Calculated properties

Within r²SCAN ΔSCF on r²SCAN+rVV10 geometries, a surface Al atom (bonded to 4 O, and to N of the adsorbate; 1.5 Å below the adsorbate-free surface's top heavy atom) beside intact adsorbed NH on amorphous Al2O3 bearing 7.2 OH groups per square nanometer (θ = 0.90 nm⁻²) (remark: one small patch, and a learned potential made the glass; the surface is metastable, as it has a lower form; its calibration, in a metal, may not carry over; at best metastable, as a reacted form is lower; a bond of the surface opens) is found to have an Al 2p3/2 binding energy (referenced to the vacuum level of the adsorbate-free surface, calibrated to one measured line) of 79.94 eV.